Calculated properties

crystal; symmetry; case; theory; remark; surface energy [J/m2]
Sc3Zr2N4; C2/m, #12; (101) slab; r2SCAN meta-GGA; -; 1.6
Hf6Zr3N; Cmc2_1, #36; (331) slab; r2SCAN meta-GGA; -; 2.0
Ni8Rh3; C2/m; (112) surface; r2SCAN meta-GGA; -; 2.2
sulvanite-type copper vanadium selenide; -; (211) slab; r2SCAN meta-GGA; may be polar; 0.7
YMg4Pd; Pmma, #51; (102) slab; r2SCAN meta-GGA; -; 1.0
Hf4AlSi; I422, #97; (310) slab; r2SCAN+rVV10; -; 2.5
Sr3CdIrO6; R-3c, #167; (12-32) slab; r2SCAN meta-GGA; -; 1.2
IrPdB; Fdd2, #43; (111) slab; r2SCAN meta-GGA; -; 2.0
V8Ni; I4/mmm; (001) surface, no spin; r2SCAN meta-GGA; -; 3.0
AlCrO3; C2/c, #15; (110) slab; r2SCAN+U; -; 1.5
spinel mercury chromite; -; (100) slab; r2SCAN meta-GGA; may be polar; 1.2
LaZnGeH; P3m1, #156; (20-21) slab; r2SCAN+rVV10; -; 1.4
HfZr2Si2; P4/mbm, #127; (211) slab; r2SCAN meta-GGA; -; 2.0
WC-type zirconium monotelluride; -; (10-10) slab; r2SCAN+rVV10; -; 1.5
ZrW2; Fd-3m, #227; (331) slab; r2SCAN meta-GGA; -; 3.3
Mn3Fe; P4/mmm; (112) surface; r2SCAN meta-GGA; -; 2.1
CaLaGa3S7; P21; (10-1) surface; r2SCAN+rVV10; -; 0.7
TaRu2; I4/mmm, #139; (110) slab; r2SCAN meta-GGA; -; 2.4
scheelite-type yttrium arsenate; -; (001) slab; r2SCAN meta-GGA; -; 0.9
ordered YMg1.5Zn1.5; R3m, #160; (01-15) slab; r2SCAN meta-GGA; -; 1.2
Zn3InAlO6; R3m, #160; (01-12) slab; r2SCAN meta-GGA; may be polar; 1.5
LuTiTaO6; P21/c; (031) surface; r2SCAN meta-GGA; -; 1.3
MoNiP; P-62m, #189; (11-21) slab, without spin polarization; r2SCAN meta-GGA; -; 1.9
YAlGeO5; Pbam, #55; (021) slab; r2SCAN meta-GGA; -; 1.6